DFT results

[r2SCAN+rVV10//rev-vdW-DF2] Al(CH3)2 on Al-terminated Al3Ta(110) with 8.6 preadsorbed CH3O per nm², supercell area of 1.4 nm² (remark: the same calculation in rev-vdW-DF2 missed its lab check on clean surfaces; the surface itself rearranges; the layer rearranges into a higher form than its reference, and a lower one may exist; an adsorbed state may be short-lived; the layer has a lower arrangement that the search missed): formation energy relative to Al(s), CH4(g) and H2(g) = 1.15 eV